Calculations on the recoil ejection of Cl from the surface of Mo(110), with half a layer of O in threefold hollows (2×1), then modified (added Cl: 7.2 per nm²) (outermost Cl atom with 3 Cl-Mo bonds to the surface, 3.317 eV recoil along the outward surface normal, 1.12 nm² cell, 0 K, single trajectory) with r2SCAN molecular dynamics (remark: the fragment may still share charge with the slab where its flight was stopped) yield a m(Cl) within the atomic spheres at t = 13.99 fs of 0.00 Bohr magnetons, a m(Cl) within the atomic spheres at t = 26.3 fs of 0.00 Bohr magnetons, a m(Cl) within the atomic spheres at t = 43.5 fs of 0.00 Bohr magnetons, a m(Cl) within the atomic spheres at t = 64.5 fs of 0.00 Bohr magnetons and a m(Cl) within the atomic spheres at t = 85.5 fs of 0.33 Bohr magnetons.